r2SCAN+rVV10 predicts that the reaction Si-O + HF → Si-F + H-O of one molecule with one Si-O bond in a-SiOₓ (x = 1.5, Si44O66 model) (for one representative 1.64 Å Si–O bond, attacked Si coordinated by 4 O, leaving O by 2 Si, Si–O–Si angle 124°) (remark: barely checked against measurements; the glass is a bond-switching model; probably about 0.2 eV too low, to judge by coupled cluster on molecules; the highest of 2 saddles) has a transition-state energy relative to the gas-phase molecule and pristine glass of 1.03 eV and an ETS − E(lowest state of the molecule beside the bond) of 1.56 eV.
ωB97M-V//r2SCAN+rVV10 predicts that tetrakis(ethylmethylamido)hafnium adsorbed on a full inhibitor layer of acetic acid (bound by AcOH + NH2* → C2H3O2* + NH3; 4.3 per nm²), less one molecule per cell, on amorphous Si3N4 with 4.3 NH2 and 4.3 NH per nm² (1.16 nm² cell) (remark: not checked against measurements; crowded by its periodic images; one patch of a glass that a learned potential made; the slab has a lower form) has a molecular E_ads, negative for exothermic adsorption of -1.33 eV.
r2SCAN+rVV10 gives one Ag atom adsorbed on a freestanding 1H-MoS2 monolayer bearing one upper-surface V_S, at 2% biaxial tension (activated state for permeation through the membrane) a distortion energy of the sheet of 4.96 eV.
r2SCAN+rVV10 gives the band of the O-H stretch of weakly hydrogen-bonded OH bonded to two Al (mixed with the O-H stretch of hydrogen-bonded OH bonded to two Al; one mode per cell) at the reacting site before the step O-H* + O-MoF5* → (O)2MoF4* + HF (earlier: MoF6 binds at O-H and loses F as HF) on hydroxylated α-Al2O3(0001), with 15.3 bridging OH per nm² (1.4 nm² cell) a bond length averaged over the stretching bonds of 0.962 angstrom, a longitudinal interatomic force constant (Cartesian IFC) of the bond of 48.9 eV/Å² and a H···F hydrogen-bond length of 2.25 angstrom.
ωB97M-V/C-PCM//B3LYP-D4 predicts that the aqueous cleavage of the Ge-H bond of Ge(OH)3-H by HF (3 further explicit waters, etchant at 1 mol/L, associative path) (remark: this method missed its lab check; ωB97M-V's barriers for Ge and SiGe are far above those from measured etch rates) has a Gibbs energy of activation at 25 °C taken as the largest increase from the reactants or any preceding minimum of 116.9 kJ/mol and a log10(k_Eyring/s⁻¹) per bond at 25 °C with 1 mol/L etchant of -7.7.
r2SCAN+rVV10 gives the reaction Si-O + H2 → Si-H + H-O of one molecule with one Si-O bond in porous low-k organosilicate glass (SiCOH) with two methyl groups per three Si atoms (simulated as Si27C18O45H54) (one representative Si–O–Si bridge (angle 133°, bond to be broken 1.63 Å), attacked Si linked to 3 O and 1 C, leaving O to 2 Si, molecule alongside but not yet reacted) (remark: the glass is a bond-switching model) a net atomic charge on the attacked Si (Bader) of 3.15 e, a leaving O Bader charge of -1.64 e, a Bader charge on the attacking H atom of the molecule of 0.00 e and a Bader effective charge of the H atom that undergoes transfer of 0.00 e.
RPBE ΔSCF on r2SCAN+rVV10 geometries gives a Cl atom (bonded to Si; one of 2 alike) of intact adsorbed Si2Cl6 on bare, unpassivated (110) RuAl (at a coverage of 1.00/nm²) (remark: not checked against measurements; at best metastable, as a reacted form is lower; a charge-transfer final state, so the main line may lie higher) a Cl 2p3/2 binding energy plus the adsorbate-free surface's work function minus the 2p3/2 binding energy of Cl bonded to Si in gaseous Si2Cl6 of -1.33 eV.
r2SCAN+rVV10 gives a slab model of the monoclinic ZrO2 (001) surface (P21/c, free-standing, 6 cation layers) (2 × (O → NH) per face per cell, cell area 27 Å²) (remark: not checked against measurements) an average bond length of 4-fold coordinated surface N of 2.20 angstrom, a mean QTAIM charge of surface N with 4 nearest-neighbour cations of -1.71 e, a mean cation–NH2 bond distance for 2-fold coordinated NH2 at the surface of 2.36 angstrom, a mean Bader charge of surface μ_2-NH2 of -0.69 e, an average bond length of 2-fold coordinated surface O of 2.03 angstrom and a mean QTAIM charge of surface O with 2 nearest-neighbour cations of -1.29 e.
CCSD(T)//ωB97X-D3(BJ) predicts that the gas-phase dissociation GeH2(NHMe2) → GeH(NHMe2) + H (remark: not checked against measurements) has a bond dissociation energy D_0 of 3.06 eV.
LC-ωPBE-D3(BJ)/SMD//B3LYP-D4 gives aqueous-phase Si–N bond cleavage by H2O in the silicon nitride model cluster SiF3-N(SiH3)2 (3 additional explicit water molecules, pure water, associative pathway, not the lowest one found) (remark: this method missed its lab check; ωB97M-V's Si-N barriers are far below those from measured etch rates) a Gibbs energy of activation at 25 °C taken as the largest increase from the reactants or any preceding minimum of 34.5 kJ/mol.
HSE06 ΔSCF gives a C atom (bonded to 4 C at 1.54 to 1.55 Å; 1.2 Å into the diamond from the interface) in a stack of SiO2 on diamond(111) (remark: atoms' shifts narrowly missed their lab check; one small model of the interface) a core-level C 1s binding-energy shift (relative to the mean line inside the diamond) of -0.20 eV.
rev-vdW-DF2 predicts that HfHNCl/HfN(100) with mixed Hf/N termination has a Bader net charge Q_ads of -0.92 e, a ΔWF on adsorption, 1.03 nm² per adsorbate of 0.55 eV and an ω_max of the adsorbate (harmonic) of 1333 1/cm.
r2SCAN+rVV10//rev-vdW-DF2 gives NO* on Si-terminated IrSi(011) (axis setting b < a < c) (periodic surface cell of 1.57 square nanometres) (remark: not checked against measurements; the program warned about an electronic state) an average binding energy per adsorbate at 10.2 per nm², with negative meaning bound of -1.24 eV.
ωB97M-V//r2SCAN+rVV10 gives the ligand transfer F* + GeCl4 → Cl* + GeFCl3, which hands Cl to a top Hf atom (originally bonded to 5 F and 3 O) on fluorine-terminated m-HfO2(-111) with a F surface density of 18.3 nm⁻² (in-plane supercell area: 1.31 nm2) (remark: not checked against measurements; the starting site has a lower form; the surface is metastable, as it has a lower form) an adsorption energy of the reactant in the initial state, negative when bound of -0.53 eV, an energy of the adsorbed product state with respect to the separated reactants of 0.07 eV and a ΔEr between separated reactants and separated products, surface in its lowest-lying structure found of 0.48 eV.
ωB97M-V/SMD//B3LYP-D4 predicts that the aqueous cleavage of the Si-H bond of Si-H on the dimer of a nine-atom cage cut from Si(100) and capped with H (a cluster model of silicon) by HF (extra explicit H2O: 3, etchant: 1 mol/L, pathway: direct, no adduct) (remark: this method missed its lab check) has a Gibbs energy of activation at 25 °C taken as the largest increase from the reactants or any preceding minimum of 122.2 kJ/mol, a log10(k_Eyring/s⁻¹) per bond at 25 °C with 1 mol/L etchant of -8.6 and a log_10 of the second-order transition-state theory rate constant per bond in M⁻¹ s⁻¹ (25 °C, dilute limit) of -8.6.
GGA-PBEsol predicts that the band of the twist of NH2 bonded to Al and N (mixed with the rock of NH2 bonded to Al and N; one mode per cell) at the reacting site after the step N2H4(g) → N2H3* + H* (at two bonded surface atoms (bare Al and bare N)) on clean AlN(10-10) (slab model with a cell area of 1.2 nm²) (remark: not checked against measurements; the product may have lower forms) has an out-of-plane IR intensity per cell of 0.1 km/mol.
GGA-PBEsol predicts that PdTeI (P42/mmc) (geometry optimized at the r²SCAN level) (remark: without dispersion, so weakly bound layers or chains may lie too far apart) has an areal ballistic conductance for transport normal to the (001) plane of 0.516 ×10¹⁵ S/m², an areal ballistic conductance for transport normal to the (100) plane of 0.0829 ×10¹⁵ S/m², an areal ballistic conductance for transport normal to the (110) plane of 0.0844 ×10¹⁵ S/m², an areal ballistic conductance for transport normal to the (101) plane of 0.429 ×10¹⁵ S/m² and an areal ballistic conductance for transport normal to the (111) plane of 0.377 ×10¹⁵ S/m².
r2SCAN+rVV10 predicts that the etch step (*Si)3Si• + CF4(g) → (*Si)3SiF + CF3(g) (the dangling bond taking F from CF4) on Si(111), with one F on each top Si atom (1.15 nm² cell) (remark: not checked against measurements) has an adsorption energy of the reactant in the initial state, negative when bound of -0.18 eV, a reaction energy from the separated reactants to the separated products of -0.20 eV, an energy of the adsorbed product state with respect to the separated reactants of -0.39 eV and an energy change on desorption of the gaseous product of 0.19 eV.
HSE06 on r2SCAN+rVV10 geometries gives Sc-substituted wurtzite AlN (8.33% cation-site substitution) (film orientation (0001), biaxial strain 0%, one Al44Sc4N48 SQS, switching path: uniform, via layered hexagonal) a calculated band gap (at the transition state) of 3.85 eV.
RPBE + dilute-defect thermodynamics gives Pd2Si (P-62m) (0.2 at.% excess Pd) (remark: the same calculation in r2SCAN missed its lab check on diffusion in compounds; a lower path may exist; the crystal distorts easily, so it may depend on the cell) an effective Ea of diffusion by the Si vacancy mechanism at 300 °C, basal plane, sum of formation and migration energies of 2.23 eV, a total effective activation energy Q for diffusion perpendicular to the c axis by the Si antisite/vacancy defect pair at 300 °C, sum of formation and migration terms of 4.98 eV and a basal-plane apparent activation energy for diffusion by the Si interstitial mechanism at 300 °C, formation plus migration of 4.30 eV.
r2SCAN + T-matrix and Boltzmann transport predicts that a Mo dopant on a Ga site (MoGa) in wurtzite GaN (charge state +1, 2 unpaired electrons, free-carrier scattering neglected, defect concentration 1 × 10²⁰ cm⁻³, T = 300 K, RTA) (remark: this method missed its lab check on dopants that give free carriers; the defect's scattering is probably a little low; leaves out scattering by the defect's spin or reorientation) has a cut-off frequency below which phonon modes account for 50% of the lattice heat conduction of 2.4 THz and a phonon mean-free-path threshold below which 50% of heat conduction occurs of 590 nm.
HSE06-D3(BJ)//r2SCAN+rVV10 predicts that the reaction O-H* + Ir(acac)3 → O-Ir(acac)2* + Hacac (Ir(acac)3 = tris(acetylacetonato)iridium) at a full inhibitor layer of (dimethylamino)trimethylsilane (bound by SiMe3(NMe2) + H* → SiC3H9* + C2H7N; 2.8 per nm²), less one molecule per cell, on amorphous SiO2 with 4.1 OH per nm² (1.45 nm² cell) (remark: not checked against measurements; from a constrained structure, not a true saddle; one patch of a glass that a learned potential made; the slab has a lower form; the top may be a constrained point on the way into the layer) has an apparent barrier (transition state vs. separated reactants) of 1.30 eV.
r²SCAN gives a Zn atom (bonded to 4 O; 3.92 Å from the defect) at interstitial H (charge -1; as a hydroxyl; nearest metals Zn at 2.4 Å, Zn at 2.4 Å, Ga at 2.5 Å, Zn at 2.6 Å and Ga at 2.8 Å) in a-In–Ga–Zn–O with cation ratio In:Ga:Zn = 4:2:3 (remark: not checked against measurements; a learned potential made the glass; it may ionize in a larger cell; metals trap two of the electrons, and in HSE06 such forms are almost never as stable as charge +1; without the cell's charged background, about 0.2 eV higher per unit of positive charge; with the core hole its sign may differ) an initial-state Zn 1s binding energy relative to the average for zinc in the defect-free film of -0.24 eV and an initial-state Zn 1s core-level binding energy shift relative to the same atom in the defect-free structure of -0.18 eV.
B2GP-PLYP-D3(BJ)//ωB97X-D3(BJ) predicts that gaseous ReS2 (name: rhenium disulfide) (remark: the doublet is spin-contaminated, so the true gap may differ much) has an electronic energy of the doublet relative to the quartet of 0.28 eV.
HSE predicts that a regular Si-Si bond near the interface of Si4O5N2 on Si(001) (1.0 Å into the Si from interface 1, at a site bonded to 1 O + 3 Si) (remark: one site in one model; one charge is only metastable; this method missed its lab check; includes rebonding) has a ΔQ (+2/0) of 7.1 amu^½ Å.
BEEF-vdW on rev-vdW-DF2 geometries gives an ordered monolayer of the alkyne C10H18 (R-C≡CH → RCC* + ½ H2, R = octyl) on bare Cu(111) substrate (remark: this kind of calculation missed its lab check) a packing density with the lowest energy per molecule among 3.64, 4.55 and 5.21 of 3.64 molecules/nm².
HSE06 + Boltzmann transport with a constant relaxation time predicts that intermetallic PtPb3Bi (P42/mnm) (geometry optimized at the r²SCAN level) (remark: the same calculation in r2SCAN missed its lab check on Hall coefficients for a constant mean free path; without dispersion, so weakly bound layers or chains may lie too far apart; the mean Hall coefficient's sign depends on the scattering that is assumed) has a low-field ordinary Hall constant at 295 K for a field applied along the a direction (positive if hole-like) of -1.28 ×10⁻¹⁰ m³/C, a weak-field ordinary Hall constant at 295 K for a c-axis field (positive if hole-like) of -3.44 ×10⁻¹⁰ m³/C and a direction-averaged initial slope dρ_H/dB of the ordinary Hall resistivity at 295 K (negative if electron-like) of -2.00 ×10⁻¹⁰ m³/C.
PBEsol ΔSCF on r2SCAN+rVV10 geometries gives a Cl atom (bonded to B, and to Si of the surface) of intact adsorbed BCl3 on clean NiSi(010) slab (Miller indices referred to the Pnma cell with b shortest) (at a coverage of 0.89/nm²) (remark: its lab check passed, but had no case like this; the thin slab distorts; the surface is metastable, as it has a lower form; at best metastable, as a reacted form is lower) a Cl 2p3/2 core-electron binding energy (CEBE) from EF on a scale anchored to one measured line of 199.46 eV.
scalar-relativistic r2SCAN predicts that an isolated Co⁰–W⁰ atom pair (lowest state found, V(r)/(Z_1Z_2e²/4πε_0r)) (remark: not checked against measurements; r2SCAN's free Co atom has a configuration that isn't the lowest in CCSD(T); lacks spin-orbit coupling, which matters here) has a Coulomb screening factor for atoms 1.6 Å apart of 0.000118, a Coulomb screening factor for atoms 1.8 Å apart of -5.82e-05 and a Coulomb screening factor for atoms 2 Å apart of -0.000111.
optB88-vdW//rev-vdW-DF2 gives H–O bond scission in adsorbed OH to give adatoms on iodine-precovered Ru(0001) (5.9 I atoms/nm²) (periodic surface cell of 1.02 square nanometres) (remark: not checked against measurements) a reaction energy E_rxn, non-interacting separate adsorbates of -0.17 eV.
r2SCAN+rVV10 predicts that polar Pca2₁ ZrO2 with cation-site Sc and anion-site F fractions of 6.25% and 3.12% respectively (zero pressure, one Zr30Sc2O62F2 SQS) has a calculated density of 5.908 g cm⁻³ and an effective polar-mode frequency of 309 1/cm.
r²SCAN gives an O atom (neighbours Zn at 1.96 Å (which has 4 O), Zn at 1.97 Å (4 O), Zn at 2.00 Å (5 O), Zn at 2.03 Å (5 O); 2.54 Å from the defect) at interstitial H (charge 0; as H on metal; nearest metals Zn at 1.8 Å, Zn at 2.4 Å, Zn at 2.4 Å, Zn at 2.7 Å and Zn at 3.1 Å) in a-In–Ga–Zn–O with cation ratio In:Ga:Zn = 1:1:2 (remark: a learned potential made the glass; this form is never the stable one in HSE06) an isotropic component of the ¹⁷O hyperfine tensor of -30.3 MHz, a ¹⁷O hyperfine principal value (smallest in magnitude) of -16.5 MHz, a principal ¹⁷O HFCC (middle in magnitude) of -16.8 MHz and a ¹⁷O hyperfine tensor eigenvalue of greatest magnitude of -57.7 MHz.